First-principles data

Zn4RuLa (Pmma, no. 51) by DFT (r2SCAN) => bulk resistivity times mean free path along the axis where the product is largest 29.4 ×10⁻¹⁶ Ω m²
CaMg2Zn (P4/nmm) by DFT (r2SCAN) => bulk resistivity times mean free path along the axis where the product is largest 18.6 ×10⁻¹⁶ Ω m²